Simulation summary

At the DFT (r2SCAN) level, Sr2NbTiO6 (space group P4/mmm, #123) shows a density of states within about 0.2 eV of the Fermi energy of 0.203 states/eV per atom.

At the DFT (r2SCAN) level, Cr2Se3 (space group R-3) (remark: doubtful) shows a density of states within about 0.2 eV of the Fermi energy of 0.026 states/eV per atom.

According to DFT-PBEsol, an atomically thin sheet of HfSnSe2Te2 has a density of states within about 0.2 eV of the Fermi energy of 0.262 states/eV per atom.

According to DFT-PBE, SrCaMn2O5 (space group Pmmm) has a density of states within about 0.2 eV of the Fermi energy of 0.114 states/eV per atom, a DOS spin polarization near EF of 46.14 % and a maximum local spin moment of 3.287 Bohr magnetons.